gaseous VCl3(NMe2) (name: trichloro(dimethylamido)vanadium) was studied in CCSD(T)//ωB97X-D3(BJ) (remark: not checked against measurements; spin-contaminated), where its vertical electron affinity equals 2.26 eV. Within CCSD(T)//ωB97X-D3(BJ), gaseous Cu(O2CH)2 (name: bis(formato)copper) (remark: not checked against measurements) is found to have a vertical electron affinity of 1.68 eV, an adiabatic electron affinity (the anion is rearranged) of 2.91 eV and an anion vertical detachment energy (the anion is rearranged) of 4.49 eV. Within ωB97M-V//ωB97X-D3(BJ), gaseous MoCl5(NH2) (name: amidopentachloromolybdenum) (remark: not checked against measurements) is found to have a vertical electron affinity of 4.25 eV and an adiabatic electron affinity of 4.66 eV.